{"compound": "alpha-cristobalite SiO2 (101) surface carrying 4.9 × 10¹⁴ single silanols/cm²", "system": "band of the bend of OH bonded to Hf and Si (mixed with the Si-O stretch of OH bonded to Si; bend of OH bonded to Si; the higher in wavenumber of 2 such; 2 modes per cell) at the reacting site before the step Hf-O-H* + AlMe3 → Hf-O-AlMe2* + CH4 (earlier: HfCl4 binds at O-H and loses Cl as HCl, then H2O replaces the grafted group's Cl with OH, releasing HCl (three times)), 1.6 nm² cell", "method": "GGA-PBEsol", "remark": "not checked against measurements", "infrared intensity I_⊥ (per cell, field perpendicular to the surface plane) [km/mol]": 260}